Computed values

## Sc2Se2Te (Immm, no. 71)
PET-OMAD-S+D3(BJ) (machine-learned potential) results
shear modulus (Hill average): 36.54 GPa
Young's modulus (Hill average): 87.74 GPa
Poisson's ratio (Hill average): 0.201
longitudinal speed of sound in a polycrystal: 4.354 km/s
transverse speed of sound in a polycrystal: 2.665 km/s
elastic Debye temperature: 302.7 K

## Hf2NiS4 (Cm)
MACE-MPA-0+D3(BJ) (machine-learned potential) results
shear modulus (Hill average): 45.30 GPa
Young's modulus (Hill average): 117.1 GPa
highest zone-centre vibration of the computed cell: 396.3 cm⁻¹
Poisson's ratio (Hill average): 0.293
longitudinal speed of sound in a polycrystal: 4.689 km/s
transverse speed of sound in a polycrystal: 2.538 km/s

## ZnAl2Fe9 (P-3m1, no. 164)
MACE-MPA-0 (machine-learned potential) results
shear modulus (Hill average): 47.50 GPa
Young's modulus (Hill average): 129.6 GPa
highest zone-centre vibration of the computed cell: 318.4 cm⁻¹
energy of mixing from Fe3Zn and Fe3Al in the Pm-3m structure: 6.702 meV/atom
Poisson's ratio (Hill average): 0.364
longitudinal speed of sound in a polycrystal: 5.565 km/s

## WLuO4 (Cmmm, no. 65)
PET-OMat-S (machine-learned potential) results
shear modulus (Hill average): 80.88 GPa
Young's modulus (Hill average): 212.1 GPa
Poisson's ratio (Hill average): 0.311
longitudinal speed of sound in a polycrystal: 5.718 km/s
transverse speed of sound in a polycrystal: 2.994 km/s
elastic Debye temperature: 424.4 K

## PdFr2H6 (Fm-3m, no. 225)
optB86b-vdW results
shear modulus (Hill average): 4.86 GPa
Young's modulus (Hill average): 13.09 GPa
elastic constant C11: 20.54 GPa
elastic constant C12: 10.91 GPa
elastic constant C44: 4.90 GPa

## Co2Pd5Pt (I4/mmm)
PET-OMat-S (machine-learned potential) results
shear modulus (Hill average): 67.13 GPa
Young's modulus (Hill average): 176.8 GPa
highest zone-centre vibration of the computed cell: 241.4 cm⁻¹
Poisson's ratio (Hill average): 0.316
longitudinal speed of sound in a polycrystal: 4.533 km/s
transverse speed of sound in a polycrystal: 2.349 km/s

## Cu2Te2Se (R-3m)
PET-MAD-S 1.6 (machine-learned potential) results
shear modulus (Hill average): 7.24 GPa
Young's modulus (Hill average): 20.93 GPa
Poisson's ratio (Hill average): 0.445
longitudinal speed of sound in a polycrystal: 3.271 km/s
transverse speed of sound in a polycrystal: 1.028 km/s
elastic Debye temperature: 123.8 K

## YScZnIn (F-43m)
SevenNet-l3i5 (machine-learned potential) results
shear modulus (Hill average): 18.30 GPa
Young's modulus (Hill average): 50.07 GPa
elastic constant C11: 74.11 GPa
elastic constant C12: 57.56 GPa
elastic constant C44: 30.90 GPa
Poisson's ratio (Hill average): 0.368

## Ga3Al3N5As (P3m1)
PET-MAD-S 1.6 (machine-learned potential) results
shear modulus (Hill average): 81.07 GPa
Young's modulus (Hill average): 207.7 GPa
elastic constant C11: 255.6 GPa
elastic constant C12: 109.2 GPa
elastic constant C13: 91.49 GPa
elastic constant C33: 333.2 GPa

## ordered Mg0.25Cd0.75 (Pm-3m, no. 221)
PET-OMAD-S (machine-learned potential) results
shear modulus (Hill average): 10.30 GPa
Young's modulus (Hill average): 29.03 GPa
elastic constant C11: 75.27 GPa
elastic constant C12: 41.64 GPa
elastic constant C44: 7.34 GPa
Poisson's ratio (Hill average): 0.408
measured: Mg0.25Cd0.75 (P63/mmc): shear modulus 11 GPa (Voigt average from measured stiffnesses)

## NbTiP2 (P-3m1, no. 164)
MACE-MPA-0 (machine-learned potential) results
shear modulus (Hill average): 107.4 GPa
Young's modulus (Hill average): 268.5 GPa
elastic constant C11: 256.2 GPa
elastic constant C12: 101.5 GPa
elastic constant C13: 143.2 GPa
elastic constant C33: 364.7 GPa

## SrGeS2 (Pm)
PET-OMat-S (machine-learned potential) results
shear modulus (Hill average): 26.04 GPa
Young's modulus (Hill average): 64.75 GPa
Poisson's ratio (Hill average): 0.243
longitudinal speed of sound in a polycrystal: 4.446 km/s
transverse speed of sound in a polycrystal: 2.589 km/s
elastic Debye temperature: 296.5 K

## Pb2CdSe3 (P-3m1, no. 164)
SevenNet-l3i5 (machine-learned potential) results
shear modulus (Hill average): 19.62 GPa
Young's modulus (Hill average): 52.40 GPa
elastic constant C11: 75.32 GPa
elastic constant C12: 41.21 GPa
elastic constant C13: 42.40 GPa
elastic constant C33: 75.90 GPa

## RuScSr2O6 (Fm-3m, no. 225)
MACE-MPA-0 (machine-learned potential) results
remark: not the ground state
shear modulus (Hill average): 75.91 GPa
Young's modulus (Hill average): 194.8 GPa
elastic constant C11: 277.9 GPa
elastic constant C12: 85.31 GPa
elastic constant C44: 64.69 GPa
Poisson's ratio (Hill average): 0.283

## CaP4 (P2_1/c, no. 14)
PET-OMAD-S (machine-learned potential) results
shear modulus (Hill average): 22.82 GPa
Young's modulus (Hill average): 59.43 GPa
Poisson's ratio (Hill average): 0.302
longitudinal speed of sound in a polycrystal: 5.761 km/s
transverse speed of sound in a polycrystal: 3.067 km/s
elastic Debye temperature: 361.7 K

## Al2Pt2CoLa (Cccm, no. 66)
r2SCAN results
shear modulus (Hill average): 75.48 GPa
Young's modulus (Hill average): 193.7 GPa
highest zone-centre vibration of the computed cell: 413.5 cm⁻¹
Poisson's ratio (Hill average): 0.283
longitudinal speed of sound in a polycrystal: 4.919 km/s
transverse speed of sound in a polycrystal: 2.705 km/s

## Ba2GaO3Cl (P4/nmm)
MACE-MPA-0 (machine-learned potential) results
shear modulus (Hill average): 35.37 GPa
Young's modulus (Hill average): 89.37 GPa
elastic constant C11: 108.3 GPa
elastic constant C12: 68.56 GPa
elastic constant C13: 35.96 GPa
elastic constant C33: 84.44 GPa

## Ir2RuW (I-4m2, no. 119)
PET-OMat-S (machine-learned potential) results
shear modulus (Hill average): 205.1 GPa
Young's modulus (Hill average): 506.1 GPa
elastic constant C11: 504.1 GPa
elastic constant C12: 230.3 GPa
elastic constant C13: 214.4 GPa
elastic constant C33: 524.5 GPa

## AlGa2N2P (P3m1, no. 156)
MACE-MPA-0 (machine-learned potential) results
shear modulus (Hill average): 55.23 GPa
Young's modulus (Hill average): 142.1 GPa
elastic constant C11: 181.8 GPa
elastic constant C12: 64.30 GPa
elastic constant C13: 68.12 GPa
elastic constant C33: 240.0 GPa

## BaSO4 (Cmcm, no. 63)
PET-MAD-S 1.6 (machine-learned potential) results
shear modulus (Hill average): 16.02 GPa
Young's modulus (Hill average): 43.27 GPa
Poisson's ratio (Hill average): 0.350
longitudinal speed of sound in a polycrystal: 4.262 km/s
transverse speed of sound in a polycrystal: 2.045 km/s
elastic Debye temperature: 267.0 K
measured: BaSO4 (barite, Pnma): shear modulus 22.3 GPa (isotropic polycrystalline average), Young's modulus 57.8 GPa (polycrystal, natural massive barite), Poisson's ratio 0.31 (isotropic polycrystal average), longitudinal speed of sound 4.29 km/s (isotropic polycrystalline average), transverse speed of sound 2.27 km/s

## PtNiRh4La2B2 (I4/mmm, no. 139)
SevenNet-l3i5 (machine-learned potential) results
shear modulus (Hill average): 34.06 GPa
Young's modulus (Hill average): 95.47 GPa
elastic constant C11: 207.0 GPa
elastic constant C12: 152.1 GPa
elastic constant C13: 122.2 GPa
elastic constant C33: 248.3 GPa

## HfK2F4BrCl (Cm, no. 8)
PET-MAD-S 1.6 (machine-learned potential) results
shear modulus (Hill average): 12.13 GPa
Young's modulus (Hill average): 30.45 GPa
highest zone-centre vibration of the computed cell: 565.9 cm⁻¹
Poisson's ratio (Hill average): 0.255
longitudinal speed of sound in a polycrystal: 3.090 km/s
transverse speed of sound in a polycrystal: 1.772 km/s

## FeAsS (P21/c), at 4.5 GPa
r2SCAN results
shear modulus (Hill average): 138.7 GPa
Young's modulus (Hill average): 329.0 GPa
Poisson's ratio (Hill average): 0.186
longitudinal speed of sound in a polycrystal: 7.430 km/s
transverse speed of sound in a polycrystal: 4.614 km/s

## In2CaO4 (Fd-3m, no. 227)
PET-MAD-S 1.6 (machine-learned potential) results
shear modulus (Hill average): 41.62 GPa
Young's modulus (Hill average): 113.2 GPa
elastic constant C11: 166.4 GPa
elastic constant C12: 119.1 GPa
elastic constant C44: 60.77 GPa
Poisson's ratio (Hill average): 0.360

## ordered Sn0.5Ge0.125Si0.375 (R3m, no. 160)
GFN1-xTB (tight binding) results
shear modulus (Hill average): 15.11 GPa
Young's modulus (Hill average): 40.46 GPa
elastic constant C11: 53.36 GPa
elastic constant C12: 25.52 GPa
elastic constant C13: 36.07 GPa
elastic constant C33: 99.98 GPa

## ordered Sr0.5Ca0.5ZnCl4 (I-4, no. 82)
PET-MAD-S 1.6 (machine-learned potential) results
shear modulus (Hill average): 15.79 GPa
Young's modulus (Hill average): 41.91 GPa
highest zone-centre vibration of the computed cell: 292.7 cm⁻¹
energy of mixing from SrZnCl4 and CaZnCl4 in the I41/a structure: 2.762 meV/atom
Poisson's ratio (Hill average): 0.327
longitudinal speed of sound in a polycrystal: 4.464 km/s

## AuScSr2O6 (Fm-3m, no. 225)
vdW-DF3-opt1 results
shear modulus (Hill average): 86.51 GPa
Young's modulus (Hill average): 219.2 GPa
elastic constant C11: 314.6 GPa
elastic constant C12: 77.69 GPa
elastic constant C44: 69.95 GPa

## ordered Mg1.5Zn0.5GeO4 (R-3m, no. 166)
rigid-ion Morse (force field) results
shear modulus (Hill average): 86.42 GPa
Young's modulus (Hill average): 222.3 GPa
highest zone-centre vibration of the computed cell: 880.8 cm⁻¹
energy of mixing from Mg2GeO4 and Zn2GeO4 in the Fd-3m structure: 0.852 meV/atom
Poisson's ratio (Hill average): 0.286
longitudinal speed of sound in a polycrystal: 7.796 km/s

## Al2CuAg3 (P3m1, no. 156)
EAM (force field) results
shear modulus (Hill average): 30.49 GPa
Young's modulus (Hill average): 83.17 GPa
elastic constant C11: 157.9 GPa
elastic constant C12: 91.19 GPa
elastic constant C13: 67.40 GPa
elastic constant C33: 153.0 GPa

## HfAl2MgO6 (R3, no. 146)
MACE-MPA-0 (machine-learned potential) results
shear modulus (Hill average): 93.02 GPa
Young's modulus (Hill average): 235.6 GPa
elastic constant C11: 337.1 GPa
elastic constant C12: 139.7 GPa
elastic constant C13: 82.03 GPa
elastic constant C33: 259.0 GPa

## Ba2Zn2SiGa (P-6m2, no. 187)
PET-MAD-S 1.6 (machine-learned potential) results
shear modulus (Hill average): 20.60 GPa
Young's modulus (Hill average): 52.48 GPa
elastic constant C11: 74.69 GPa
elastic constant C12: 27.62 GPa
elastic constant C13: 27.92 GPa
elastic constant C33: 43.60 GPa

## ordered HfGeSe0.25S0.75 (I4mm, no. 107)
PET-OMat-S (machine-learned potential) results
shear modulus (Hill average): 75.78 GPa
Young's modulus (Hill average): 187.6 GPa
highest zone-centre vibration of the computed cell: 286.1 cm⁻¹
energy of mixing from HfGeSe and HfGeS in the P4/nmm structure: 10.06 meV/atom
Poisson's ratio (Hill average): 0.237
longitudinal speed of sound in a polycrystal: 4.915 km/s